compound, symmetry, experiment, functional, result
Pt2Te3, No. 194, -, DFT-LDA, mass density 11.40 g cm⁻³; energy relative to competing phases 97 meV per atom; electronic DOS g(EF) 0.56 per eV per atom
TiOTe, No. 198, -, r2SCAN+U, mass density 6.42 g cm⁻³; energy relative to competing phases 402 meV per atom
LiAlW2Si3N8, No. 11, -, r2SCAN meta-GGA, mass density 6.58 g cm⁻³; energy relative to competing phases 36 meV per atom; cohesive energy (E_coh) 6.03 eV per atom
Ge4As3, No. 166, -, optB86b-vdW, mass density 6.01 g cm⁻³; energy relative to competing phases 96 meV per atom; electronic DOS g(EF) 0.26 per eV per atom
FeOCl-type TiNBr, -, -, r2SCAN+rVV10, mass density 4.30 g cm⁻³; energy relative to competing phases -47 meV per atom; cohesive energy (E_coh) 5.37 eV per atom
KNaPtTe, Pmmn, -, r2SCAN meta-GGA, mass density 5.64 g cm⁻³; energy relative to competing phases 187 meV per atom; cohesive energy (E_coh) 3.20 eV per atom
PtAg4, I4/m, -, r2SCAN meta-GGA, mass density 12.39 g cm⁻³; energy relative to competing phases 19 meV per atom; cohesive energy (E_coh) 3.44 eV per atom; electronic DOS g(EF) 0.27 per eV per atom
FeTi4W2Si4N13, No. 11, -, r2SCAN meta-GGA, mass density 6.23 g cm⁻³; energy relative to competing phases 57 meV per atom; cohesive energy (E_coh) 6.27 eV per atom; electronic DOS g(EF) 0.16 per eV per atom
kyawthuite (BiSbO4), C2/c, -, r2SCAN+rVV10, mass density 8.48 g cm⁻³; energy relative to competing phases -81 meV per atom; cohesive energy (E_coh) 4.38 eV per atom
Sr8Ga2O, No. 12, -, r2SCAN+rVV10, mass density 3.32 g cm⁻³; energy relative to competing phases 95 meV per atom; cohesive energy (E_coh) 2.87 eV per atom; electronic DOS g(EF) 0.49 per eV per atom
Nb2VO6, P42/mnm, -, r2SCAN+U+rVV10, mass density 5.36 g cm⁻³; energy relative to competing phases -20 meV per atom
Ba3NTe, No. 194, -, r2SCAN+rVV10, mass density 5.84 g cm⁻³; energy relative to competing phases 73 meV per atom; cohesive energy (E_coh) 3.96 eV per atom; electronic DOS g(EF) 0.73 per eV per atom
InGaP2, No. 115, -, r2SCAN meta-GGA, mass density 4.47 g cm⁻³; energy relative to competing phases 28 meV per atom; cohesive energy (E_coh) 3.43 eV per atom
ZnF2, Pa-3, ZnF2 (P42/mnm): cohesive energy = 3.63 eV per atom (heats of formation); ZnF2 (phase not stated): density = 4.95 g/cm³ (tetragonal), r2SCAN meta-GGA, mass density 5.44 g cm⁻³; energy relative to competing phases 33 meV per atom; cohesive energy (E_coh) 3.63 eV per atom
K2NaAu2, P42/mnm, -, r2SCAN meta-GGA, mass density 5.21 g cm⁻³; cohesive energy (E_coh) 2.16 eV per atom; electronic DOS g(EF) 0.212 per eV per atom
LiMoO2, R-3m, -, r2SCAN+U, mass density 5.51 g cm⁻³; energy relative to competing phases -32 meV per atom
LaGe, No. 63, -, r2SCAN meta-GGA, mass density 6.50 g cm⁻³; energy relative to competing phases 11 meV per atom; cohesive energy (E_coh) 4.84 eV per atom; electronic DOS g(EF) 0.55 per eV per atom
TiSnGe2Se6, R3, -, optB88-vdW, mass density 5.04 g cm⁻³; energy relative to competing phases 38 meV per atom
Mg3SnN, No. 221, -, r2SCAN meta-GGA, mass density 4.12 g cm⁻³; energy relative to competing phases 91 meV per atom; cohesive energy (E_coh) 3.12 eV per atom; electronic DOS g(EF) 0.58 per eV per atom
o-HfO2, No. 29, "HfO2 (phase not stated): density = 10.108 g/cm³ (X-ray diffraction), cohesive energy = 7.815 eV per atom (heats of formation)", r2SCAN meta-GGA, mass density 10.47 g cm⁻³; energy relative to competing phases 20 meV per atom; cohesive energy (E_coh) 7.80 eV per atom
In6Ga2SeS7, No. 1, -, r2SCAN+rVV10, mass density 5.03 g cm⁻³; energy relative to competing phases 31 meV per atom; cohesive energy (E_coh) 3.57 eV per atom
KSr2BiTi4O12, P4mm, -, r2SCAN meta-GGA, mass density 5.44 g cm⁻³; cohesive energy (E_coh) 6.04 eV per atom
V3MoN4, No. 187, -, r2SCAN meta-GGA, mass density 7.12 g cm⁻³; energy relative to competing phases 6 meV per atom; cohesive energy (E_coh) 6.00 eV per atom; electronic DOS g(EF) 0.29 per eV per atom
HfTi3, No. 194, -, r2SCAN meta-GGA, mass density 7.19 g cm⁻³; energy relative to competing phases 44 meV per atom; cohesive energy (E_coh) 5.07 eV per atom; electronic DOS g(EF) 0.88 per eV per atom